compound & space group & system & functional & remark & result \\
\hline
ScIn$_3$Ga$_4$N$_8$ & P1 & - & PET-MAD-S 1.6 (machine-learned potential) & - & volume 13.2 Å³ per atom \\
FeCoN & Pmn2$_1$ & - & PBE & - & volume 9.4 Å³ per atom \\
BaCd$_{11}$ & I4$_1$/amd & - & PBEsol & doubtful: the average over energy may be far from the value at the Fermi level itself, and can even change the other way & density of states within about 0.4 eV of the Fermi level 0.254 states/eV per atom \\
TaNbAsP & Imm2 & (010) slab, 8.5 Å slab & PBEsol & - & surface energy 2.82 J/m² \\
3R-niobium(IV) selenide & R3m & two-dimensional (2D) nanosheet, 4-layer-thick film & PBEsol & - & density of states within about 0.2 eV of the Fermi level 0.874 states/eV per atom \\
MoGeSi & Pnma & - & PBEsol & - & formation energy -0.37 eV per atom \\
In$_2$CdSnO$_4$ & Pmm2 & Sn$_{Cd}^{0}$, 32-atom simulation cell & PBEsol & - & mean outward shift of the defect site's first shell of neighbours -0.208 Å; largest shift of a host atom 0.352 Å \\
Ga$_4$PAs$_3$ & Cm & - & MS2 & doubtful: it includes the strain energy of another functional's geometry & formation energy -0.35 eV per atom \\
BaPbSn$_2$O$_6$ & Fm-3m & - & PBE & doubtful: the cell and its end members may not have kept one structure & energy of mixing from BaSnO3 and PbSnO3 in the Pm-3m structure -1.187 meV/atom \\
Zr$_2$HfTiGe$_4$Si$_4$ & C2 & - & PBEsol & - & volume 16.3 Å³ per atom \\
In$_2$Ga$_3$AlSb$_5$As & Cm & - & PBEsol & - & volume 29.5 Å³ per atom \\
PTeAsSe$_2$ & Cm & - & PBE+D3(BJ) & - & mean spacing of the layers 6.608 Å \\